WC gives a neutral Zn vacancy (site 1 of 4) in Cd2Zn4Se3Te3 [P3m1] (36-atom cell, from the pure elements) (remark: doubtful: it includes the strain energy of another functional's geometry) a ΔE_f of 1.79 eV.